Calculated properties

crystal, symmetry, theory, remark, result
Ti3AlC2, "P6_3/mmc, hexagonal", HSE06+SOC, -, relaxation-time-normalized electrical conductivity of the undoped crystal parallel to the c axis at room temperature 65 ×10¹⁸ per Ω m s; relaxation-time-normalized electrical conductivity of the undoped crystal parallel to the c axis at 600 K 69 ×10¹⁸ per Ω m s; relaxation-time-normalized electrical conductivity of the undoped crystal parallel to the c axis at 900 K 75 ×10¹⁸ per Ω m s
SrMg5Sb4, "P-3m1, trigonal", HSE06+SOC, -, relaxation-time-normalized electrical conductivity of the undoped crystal parallel to the c axis at 600 K 0.0075 ×10¹⁸ per Ω m s; relaxation-time-normalized electrical conductivity of the undoped crystal parallel to the c axis at 900 K 0.11 ×10¹⁸ per Ω m s
HgGeSe, P3m1, HSE06+SOC, -, intrinsic σ/τ at room temperature 0.075 ×10¹⁸ per Ω m s
Li2UO4, Pnma, r2SCAN+SOC, -, intrinsic σ/τ at 900 K 8.2e-05 ×10¹⁸ per Ω m s
In4Sb2S9, "P-3c1, trigonal", HSE06+SOC, -, intrinsic σ/τ at 900 K 0.0026 ×10¹⁸ per Ω m s
BaPdTe, "I4_1md, tetragonal", r2SCAN+SOC, "The undoped crystal's own electrons and holes change the coefficient by 10 μV/K or more up to 10¹⁸ per cm³ at 600 K and up to 10¹⁹ at 900 K, and the second set's often at heavier doping and lower temperature too. Those values hang on the gap, and on giving electrons and holes the same relaxation time. r2SCAN usually makes a gap too narrow. HSE06 gives these bands a gap of 1.08 eV", intrinsic σ/τ at room temperature 2e-05 ×10¹⁸ per Ω m s
AuInS2, "P6_3/mmc, hexagonal", HSE06+SOC, -, a-axis electrical conductivity per relaxation time σ/τ of the undoped material at 900 K 0.00013 ×10¹⁸ per Ω m s; relaxation-time-normalized electrical conductivity of the undoped crystal parallel to the c axis at 900 K 0.00023 ×10¹⁸ per Ω m s
half-Heusler VRuSb, "F-43m, cubic", HSE06+SOC, -, intrinsic σ/τ at 600 K 0.00090 ×10¹⁸ per Ω m s; intrinsic σ/τ at 900 K 0.050 ×10¹⁸ per Ω m s